Computed values

According to PBE0-D3(BJ)/SMD//B3LYP-D4, In-Sb bond breaking by H$_{3}$PO$_{4}$(aq) in InSb modeled as an In(OH)$_{2}$(H$_{2}$O)-SbH$_{2}$ cluster (3 additional explicit H₂O, etchant at 1 mol L⁻¹, path starting with binding of the new group at the metal center) (remark: this method missed its lab check; includes the metal's uptake of water; the metal may hold too few waters) has a Gibbs free energy of the product complex relative to the separated reactants at 25 °C of 8.8 kJ mol⁻¹.
At the rev-vdW-DF2 level, an ordered monolayer of the carboxylic acid C13H10O2 (R-COOH → RCOO* + ½ H2, R = biphenyl-4-yl) on clean nickel (111) surface (3.85 molecules/nm², 2 per cell) (remark: this kind of calculation missed its lab check; such changes were mostly too negative) shows a work function change upon coating of -1.52 eV.
At the LAK on r2SCAN geometries level, an In atom (bonded to 6 O; 3.31 Å from the defect) at interstitial H (charge +1; as a hydroxyl; nearest metals In at 2.5 Å, In at 2.6 Å, In at 2.8 Å, Ga at 2.9 Å and In at 3.0 Å) in amorphous In-Ga oxide (In:Ga = 2:1) (remark: such values missed their lab check, which had only other elements; a learned potential made the glass; includes a lasting rearrangement of the glass) shows a quadrupole coupling constant C_Q of ¹¹⁵In of -224 MHz.
According to optB88-vdW//rev-vdW-DF2, the reaction Ni(s) + Zn(C2H5)2(g) → NiZn(s) + 3/2 C(s) + 5/2 CH4(g) (remark: this method missed its lab check, putting depositions too far uphill) has an E$_{elec}$(products) − E$_{elec}$(reactants) of -2.77 eV, a reaction free energy at 200 °C with each gas at 1 bar of -3.52 eV, a reaction free energy at 300 °C with each gas at 1 bar of -3.66 eV and a reaction free energy at 400 °C with each gas at 1 bar of -3.79 eV.
According to rev-vdW-DF2, the band of the bend of NH bonded to three Al (the lower in wavenumber of 2 such; one mode per cell) at the reacting site after the step O-H* + HfCl4 → O-HfCl3* + HCl on OH/H-terminated AlN(10$\bar{1}$0) (one OH on each surface Al, one H on each surface N) (0.9 nm² per periodic cell) (remark: the product may have lower forms) has a harmonic frequency ω of 942 cm-1.
At the CCSD(T)//ωB97X-D3(BJ) level, the gas-phase dissociative ionization e⁻ + MoCl3(NMe2) → MoCl2(NMe2)⁺ + Cl + 2 e⁻ (remark: not checked against measurements) shows a thermochemical threshold at 0 K of 11.04 eV.
At the r2SCAN+rVV10 level, a gain peak (mostly the Si-H stretch of SiH bonded to Ge and two Si) in the infrared difference spectrum (after less before, reacting groups only, field normal to the surface, 20 cm-1 line width) of the step SiH3CH3(g) → SiH2CH3* + H* (at two bonded surface atoms (bare Ge and bare Ge)) on Si(110) with adsorbed H covering the rest of the surface (1.3 nm² per periodic cell) (remark: not checked against measurements; the product may have lower forms) shows an IR intensity gained per cell (single-line equivalent at equal height) of 7.5 km/mol.
According to HISS, a Si vacancy near the interface of nitrided SiO2 on Si(110) (in Si, d = 2.7 Å from interface 1, site CN = 4 (Si), E$_{F}$ − E$_{V}$(Si) = 0, referenced to Si) (remark: one site in one model; the defect moves or rebonds away from this site; includes a wider rearrangement of the stack; its rebonding leaves an atom further out short of a bond; not checked against measurements) has a defect formation energy in charge state 0 of 3.34 eV.
According to HSE06-D3(BJ)//r2SCAN+rVV10, a neutral Ge atom on Ga's site in (111)A-oriented GaAs with a clean 2×2 surface (in-plane supercell area 1.66 nm²) (remark: r2SCAN+rVV10 missed its lab check) has a ΔE(5→1) for segregation between atomic layers (negative if favourable) of -0.26 eV and a segregation energy, E(atomic layer 3) − E(atomic layer 5) of -0.27 eV.
According to r2SCAN+rVV10 on rescaled r2SCAN geometries, the bound vacancy–fluorine pair in rhenium (Re) [P6$_{3}$/mmc, hexagonal] (equilibrated vacancies, P_F$_{2}$ = 1 bar, provided no compound phase forms) (remark: not checked against measurements) has a log10 of the equilibrium concentration of dissolved F in atoms per host atom at 100 °C of -24.7, a log10 of the equilibrium concentration of dissolved F in atoms per host atom at 400 °C of -15.5 and a log10 of the equilibrium concentration of dissolved F in atoms per host atom at 800 °C of -11.1.
At the LDA on rescaled PBEsol geometries level, the step along [1-11] on the (110) surface of WSi2 (C11b structure, unreconstructed, one layer high, from the vicinal (4 3 -1) surface with terraces 13.7 Å wide, lowest-energy edge termination in PBEsol at midway chemical potentials, whose least coordinated atom is Si with 5 neighbours, stoichiometric) (remark: such dipoles came out smaller than the few measured ones) shows a step dipole per period along the edge (positive values lower the work function) of -0.146 D.
According to PBEsol ΔSCF on r2SCAN geometries, a complex of La replacing Hf and an O-site vacancy (La$_\text{Hf}$–V$_\text{O}$) in ordered Hf$_{0.5}$Zr$_{0.5}$O$_{2}$ [Pc, monoclinic] (polar orthorhombic phase, Hf and Zr in alternate (001) planes, charge +1, on the O site with 2 Hf at 2.04 to 2.13 Å and 1 Zr at 2.17 Å, atom: O with 2 Zr at 2.11 to 2.24 Å, 1 Hf at 2.15 Å and 1 La at 2.44 Å, 2.4 Å from the defect) (remark: such values missed their lab check) has an oxygen 1s core-electron binding energy minus its value at the same site in the defect-free lattice of -0.27 eV and an O 1s core-level binding energy shift relative to the average over O sites in the perfect crystal of -0.04 eV.
According to HSE06, Ir on Zr's site in monoclinic ZrO2 [P21/c] (charge +3, spin 2, about C1 symmetry, nucleus: O with 1 Ir at 1.98 Å and 3 Zr at 2.21 to 2.46 Å, 1.98 Å from the atom with the most spin) has a ¹⁷O Fermi contact term of -3.67 MHz, an anisotropic part b of the ¹⁷O hyperfine interaction (A∥ = a$_{iso}$ + 2b) of -2.91 MHz, a ¹⁷O NQCC of -4.87 MHz, an EFG asymmetry (V$_{xx}$ − V$_{yy}$)/V$_{zz}$ of 0.20, a spin-up minus spin-down electron count in the atom's Voronoi cell of 0.137 electrons and a s contribution to the site's PAW-sphere spin magnetisation of 0.003 electrons.
At the RPBE at r2SCAN's lattice level, N on O's site next to a vacancy of La in rhombohedral LaAlO3 [R-3c] (charge +1, C1 symmetry, local vibrational mode: the 2nd highest of 2 found about its light atoms, an asymmetric O-N-O stretch) (remark: its lab check passed, but had no case like this) shows a harmonic frequency ω of 846 cm-1.
At the B2GP-PLYP-D3(BJ)//ωB97X-D3(BJ) level, gaseous HfH4 (name: hafnium tetrahydride) (remark: this method's mean absolute error is over its lab check's limit) shows an AEA of 0.39 eV.
At the harmonic transition-state theory on rev-vdW-DF2 level, the reaction Ru(C2H5)Cp(CO)2* → Ru(C2H5)Cp(CO)* + CO* on Ru(0001) precovered with 5.0 C2H5 per nm² (slab cell with a surface area of 1.59 nm²) (remark: this method missed its lab check on clean surfaces' barriers; the layer rearranges into a higher form than its reference, and a lower one may exist; the search may have missed a lower arrangement of the layer; any barrier to entering the layer is left out; may be too fast, as any rise to the separated fragments isn't counted) shows a log10 of the reactive uptake coefficient at 300 °C, excluding site blocking by the layer of -3.7.
At the LC-ωPBE-D3(BJ)/SMD//B3LYP-D4 level, the rupture of the Sn–N bond of SnF$_{3}$-NHSn(OH)$_{3}$ (a molecular model of the oxidised surface of tin nitride) by the HF$_{2}$⁻ anion in water (3 additional explicit H₂O, etchant at 1 mol L⁻¹, path starting with binding of the new group at the metal center) (remark: this method missed its lab check; the metal has fewer neighbors than in many solids, so may react far more easily than its film; the metal may hold too few waters; ωB97M-V's barriers on metals are below measured ones; forms with a further bridge, which can be much lower, were left out) shows a Gibbs energy of activation at 25 °C taken as the largest increase from the reactants or any preceding minimum of 116.9 kJ mol⁻¹ and a decadic logarithm of the Eyring–Polanyi rate per bond in s⁻¹ at 25 °C with etchant at 1 mol dm⁻³ of -7.7.
According to HSE06 on r2SCAN geometries, an In atom (bonded to 5 O; 3.83 Å from the defect) at interstitial H (charge +1; as a hydroxyl; nearest metals Zn at 2.4 Å, Zn at 2.5 Å, Zn at 2.5 Å, In at 2.6 Å and In at 2.7 Å) in amorphous phase of In-Ga-Zn-O with 5:1:3 cation stoichiometry (remark: such values missed their lab check, which had only other elements; a learned potential made the glass; the structure isn't a minimum in HSE06; includes a lasting rearrangement of the glass; the sign means little, as η is near 1) has a quadrupole coupling constant C_Q of ¹¹⁵In of -288 MHz.
At the HSE06 level, the Co_Mo+O_S complex, two substituents on neighbouring sites, in isolated free-standing monolayer 2H-MoS$_{2}$ (remark: such sites, shapes and spins missed their lab check) shows a distance from Co to the nearest S atom, charge state q = +1 of 2.18 Å, an atomic charge of Co by Bader partitioning, total charge +1 of 0.59 e, a distance from O to the nearest Mo atom, charge state q = +1 of 1.94 Å, an atomic charge of O by Bader partitioning, total charge +1 of -1.01 e, a total spin moment, charge state 0 of 3 μ_B and a distance from Co to the nearest O atom, charge state q = 0 of 2.14 Å.
According to r2SCAN+rVV10, antipolar orthorhombic (Pbca) ZrO2 with Zn on 3.12% of the cation sites and compensating vacancies on 1.56% of the O sites (clamped to the polar phase's (001) plane at +2% biaxial strain, in its own lowest orientation, one quasi-random Zr31ZnO63 cell) has an average volume per cation of 34.30 Å³ and an average in-plane stress (positive = tensile, negative = compressive) of 6.6 GPa.
At the r2SCAN ΔSCF on HSE06+D3(BJ) geometries level, an O atom (bonded to 2 Al at 1.68 to 1.72 Å with an angle of 116°; 0.0 Å from the defect's centre; 1.5 Å into the amorphous Al2O3 from the interface) at an O dangling bond (backed by two Al) (charge -1; 1.5 Å into the amorphous Al2O3 from the interface) in a stack of amorphous Al2O3 on monolayer WSe2 (remark: atoms' shifts narrowly missed their lab check; one small model of the interface) shows an O 1s core-level shift relative to the same atom in the defect-free structure of -3.96 eV.
According to optB88-vdW//rev-vdW-DF2, the reaction Rh(C2H4)2(Cp)* → Rh(C2H4)(Cp)* + C2H4* on Rh(211) precovered with 7.9 NH per nm² (1.78 nm² cell) (remark: the same calculation in rev-vdW-DF2 missed its lab check on clean surfaces' barriers; the layer rearranges into a higher form than its reference, and a lower one may exist) has an activation barrier relative to the adsorbed reactant of 1.04 eV.
According to RPBE//r2SCAN+rVV10, the reaction O-H* + InMe3 → O-InMe2* + CH4 (first ligand exchange) on a-HfO$_{2}$ (6.7 OH/nm²) (A$_{cell}$ = 1.19 nm²) (remark: not checked against measurements; one patch of a glass that a learned potential made) has a reactant adsorption energy (negative if bound) of -0.07 eV, a final-state energy with the by-product desorbed, referenced to the isolated reactants of -1.06 eV, a reaction energy ΔE at the best site sampled, with reactants and products at infinite separation of -1.34 eV, a ΔE (separated reactants → adsorbed products, before desorption) of -0.98 eV and a desorption energy E$_{des}$ of the gaseous product of -0.08 eV.
At the HSE06 on r2SCAN geometries level, an O atom (bonded to 4 Zn; 3.56 Å from the defect) at an O vacancy (charge 0; the missing O was bonded to 1 In and 3 Zn; nearest metals Zn at 1.5 Å, Zn at 2.0 Å, Zn at 2.4 Å, In at 2.5 Å and Zn at 3.1 Å) in amorphous In-Zn oxide (In:Zn = 1:5) (remark: such values missed their lab check; a learned potential made the glass) shows a ¹⁷O quadrupolar coupling constant C_Q of -1.68 MHz.